InSH in P-6m2, on the lattice of ScSH
functional: DFT-r2SCAN
mean density of states in a window of roughly ±0.2 eV centred on E_F: 0.251 states/eV per atom
average band velocity magnitude at E_F: 5.299 10⁵ m/s
modulus of rigidity (Hill average): 20.23 GPa
E_Hill: 58.37 GPa
elastic tensor component C11: 198.0 GPa
elastic tensor component C12: 172.6 GPa

orthorhombic Hf2TiWAlN5 in Imm2, #44
functional: DFT-r2SCAN
mean density of states in a window of roughly ±0.2 eV centred on E_F: 0.358 states/eV per atom

tetragonal Pb5CoGd in P4/mmm, #123, on the lattice of GdCoIn5
functional: DFT-PBEsol
mean density of states in a window of roughly ±0.2 eV centred on E_F: 0.657 states/eV per atom
DOS spin polarization near E_F: -6.67 %
largest local magnetic moment (spin contribution): 6.892 μ_B

orthorhombic MoP2 in Cmc2_1, #36
functional: PBEsol+SOC
mean density of states in a window of roughly ±0.2 eV centred on E_F: 0.174 states/eV per atom

Ti2NiZn5 in I4/mmm, +0.5% biaxial strain in the (110) plane
functional: DFT-r2SCAN
mean density of states in a window of roughly ±0.2 eV centred on E_F: 0.653 states/eV per atom
strain energy E_s: 0.255 meV/atom
average in-plane stress (σ_xx + σ_yy)/2 (tensile > 0): 0.622 GPa

monoclinic TiWSr2O6 in C2/m, #12, -2.4% uniaxial strain along [100]
functional: DFT-r2SCAN
mean density of states in a window of roughly ±0.2 eV centred on E_F: 0.283 states/eV per atom
strain energy E_s: 5.745 meV/atom
uniaxial stress (tension positive): -6.087 GPa

cubic Ir2FeGe in Fm-3m, #225
functional: DFT-PBEsol
mean density of states in a window of roughly ±0.2 eV centred on E_F: 1.377 states/eV per atom
average band velocity magnitude at E_F: 2.002 10⁵ m/s
DOS spin polarization near E_F: -65.75 %
largest local magnetic moment (spin contribution): 2.795 μ_B

orthorhombic Zn2ZrHf5O2 in Amm2, #38, at 8 GPa
functional: DFT-HSE06
mean density of states in a window of roughly ±0.2 eV centred on E_F: 0.384 states/eV per atom

monoclinic Ni2Mg2Si3 in C2/m, #12, at 2 GPa
functional: DFT-r2SCAN
mean density of states in a window of roughly ±0.2 eV centred on E_F: 0.275 states/eV per atom

cubic Pt6ZnMg in Fm-3m, #225, -2.4% biaxial strain in the (111) plane
functional: AM05
mean density of states in a window of roughly ±0.2 eV centred on E_F: 0.859 states/eV per atom

Mn6ZnSnN2 in P4/mmm, +2% uniaxial strain along [100]
functional: DFT-r2SCAN
mean density of states in a window of roughly ±0.2 eV centred on E_F: 0.515 states/eV per atom
DOS spin polarization near E_F: -47.98 %
largest local magnetic moment (spin contribution): 3.561 μ_B
strain energy E_s: 2.726 meV/atom
uniaxial stress (tension positive): 3.240 GPa

orthorhombic Mo5NbTi in Fmm2, #42
functional: BEEF-vdW
mean density of states in a window of roughly ±0.2 eV centred on E_F: 0.825 states/eV per atom

D022-Ni3Ti
functional: WC
mean density of states in a window of roughly ±0.2 eV centred on E_F: 0.782 states/eV per atom
average band velocity magnitude at E_F: 2.183 10⁵ m/s

hexagonal CoNbSi in P-62m, #189
functional: OFR2
mean density of states in a window of roughly ±0.2 eV centred on E_F: 0.445 states/eV per atom

cubic Ag3Ta in Fm-3m, #225
functional: mBEEF
mean density of states in a window of roughly ±0.2 eV centred on E_F: 0.414 states/eV per atom
average band velocity magnitude at E_F: 4.696 10⁵ m/s

orthorhombic MoNb2Ti in Immm, #71
functional: DFT-PBEsol
mean density of states in a window of roughly ±0.2 eV centred on E_F: 1.200 states/eV per atom
average band velocity magnitude at E_F: 3.882 10⁵ m/s

monoclinic Zn4Cu2La3 in C2/m, #12, +1.2% shear strain between [100] and [010]
functional: DFT-r2SCAN
mean density of states in a window of roughly ±0.2 eV centred on E_F: 0.805 states/eV per atom
strain energy E_s: 0.176 meV/atom
shear stress: 0.211 GPa

tetragonal SnNa2H5F in I4mm, #107
functional: DFT (LDA)
mean density of states in a window of roughly ±0.2 eV centred on E_F: 0.034 states/eV per atom

La2Sb in I4/mmm, +2.4% biaxial strain in the (001) plane
functional: DFT-PBEsol
mean density of states in a window of roughly ±0.2 eV centred on E_F: 1.425 states/eV per atom
strain energy E_s: 10.65 meV/atom
average in-plane stress (σ_xx + σ_yy)/2 (tensile > 0): 2.199 GPa

NbSn2S2Se4 in P3m1, +1.2% biaxial strain in the (0001) plane
functional: rev-vdW-DF2
mean density of states in a window of roughly ±0.2 eV centred on E_F: 0.459 states/eV per atom
strain energy E_s: 2.590 meV/atom
average in-plane stress (σ_xx + σ_yy)/2 (tensile > 0): 1.618 GPa

tetragonal Cr2MoNbN2 in P4mm, #99, -1.5% biaxial strain in the (001) plane
functional: DFT-PBEsol
mean density of states in a window of roughly ±0.2 eV centred on E_F: 0.399 states/eV per atom
strain energy E_s: 12.63 meV/atom
average in-plane stress (σ_xx + σ_yy)/2 (tensile > 0): -12.67 GPa

tetragonal GaNi5P in P4/mmm, #123
functional: DFT-HSE06
mean density of states in a window of roughly ±0.2 eV centred on E_F: 0.098 states/eV per atom

orthorhombic Ni4CoRu2 in Imm2, #44
functional: DFT-PBEsol
mean density of states in a window of roughly ±0.2 eV centred on E_F: 1.461 states/eV per atom
DOS spin polarization near E_F: -18.46 %
largest local magnetic moment (spin contribution): 1.132 μ_B

trigonal Ga2Ni2ScSr in P-3m1, #164, on the lattice of SrScPt2Ga2
functional: DFT-PBEsol
remark: doubtful: a control may not isolate what it is meant to, or may not be quite as described
mean density of states in a window of roughly ±0.2 eV centred on E_F: 0.719 states/eV per atom
modulus of rigidity (Hill average): 29.11 GPa
E_Hill: 73.07 GPa
elastic tensor component C11: 121.1 GPa
elastic tensor component C12: 39.91 GPa
elastic tensor component C13: 18.76 GPa